Simulation summary

Q: What does DFT-PBEsol give for Ga1 O9 V3 (space group C2/c, no. 15) (element: O)?
A: The mean oxygen-17 absolute shielding is -415 ppm and the site-to-site variation in ¹⁷O isotropic magnetic shielding is 103 ppm.